First-principles data

## YbPd2Si (Pnma), (010) surface, 3.4 Å film
r2SCAN results
average nearest-neighbor distance: 2.518 Å
vertical distance between the film's topmost and bottommost nuclei: 2.778 Å
minimum nearest-neighbour distance: 2.367 Å

## Ru2Si(100) (C2/m), film thickness 9.7 Å
PBEsol results
average nearest-neighbor distance: 2.389 Å
vertical distance between the film's topmost and bottommost nuclei: 8.848 Å
minimum nearest-neighbour distance: 2.343 Å

## Hg3STe2(100) (Imm2), film thickness 6.7 Å
r2SCAN results
average nearest-neighbor distance: 2.621 Å
vertical distance between the film's topmost and bottommost nuclei: 5.018 Å
minimum nearest-neighbour distance: 2.488 Å

## Ag7Cu(110) (P4/mmm), film thickness 8.1 Å
r2SCAN results
average nearest-neighbor distance: 2.761 Å
vertical distance between the film's topmost and bottommost nuclei: 6.106 Å
minimum nearest-neighbour distance: 2.551 Å

## MgS2 (R-3m), (11-20) surface, 7.9 Å film
r2SCAN results
average nearest-neighbor distance: 2.225 Å
vertical distance between the film's topmost and bottommost nuclei: 6.093 Å
minimum nearest-neighbour distance: 2.073 Å

## HfAl, (110) film, thickness ≈ 12 Å, Ti substituted for the outermost Hf
PBEsol results
average nearest-neighbor distance: 2.712 Å
separation of the outermost nuclei along the surface normal: 10.47 Å
substituent–host NN distance in the slab: 2.717 Å

## orthorhombic Cu2GeSe3(010), film thickness 17.5 Å
r2SCAN results
average nearest-neighbor distance: 2.361 Å
vertical distance between the film's topmost and bottommost nuclei: 15.83 Å
minimum nearest-neighbour distance: 2.324 Å

## La2CoCuO6(11-20) (R-3), film thickness 10.9 Å
r2SCAN results
remark: doubtful
average nearest-neighbor distance: 1.971 Å
vertical distance between the film's topmost and bottommost nuclei: 10.29 Å
minimum nearest-neighbour distance: 1.727 Å